First-principles data

zinc tin diarsenide (space group R3m); r²SCAN+rVV10; principal EFG component V_zz at the Zn site: 7.18 ×10²¹ V/m²; EFG asymmetry (Zn): 0.00; magnitude of C_Q(Zn): 21.2 MHz; highest pure quadrupole resonance frequency of zinc: 6.35 MHz; principal EFG component V_zz at the Sn site: -10.3 ×10²¹ V/m²; EFG asymmetry (Sn): 0.00
GaIn₄Br₅ (space group I4/m); r²SCAN+rVV10; bromine 4p occupation number per atom: 5.3; DOS-weighted average of E − E_VBM over occupied Br 4p states: -3.16 eV
sodium tetrafluoridobromate(III) (space group I4/mcm); r²SCAN+SOC; valence-band spin-splitting energy: 0.00 meV; spin-splitting parameter α of the valence band: 0.00 eV Å; spin-splitting energy ΔE (CB): 0.00 meV; CB spin-splitting coefficient α: 0.00 eV Å
Y₂CaTe₄ (space group Cmcm); r²SCAN+SOC; valence-band spin-splitting energy: 0.00 meV; spin-splitting parameter α of the valence band: 0.00 eV Å; spin-splitting energy ΔE (CB): 0.00 meV; CB spin-splitting coefficient α: 0.00 eV Å